Calculated properties

* orthorhombic silicon diarsenide: DFT-HSE06 theoretical lowest direct bandgap 1.68 eV
* Ge2Sb2Se5 (space group P-3m1): HSE06+D3 ΔH_f -0.2 eV per atom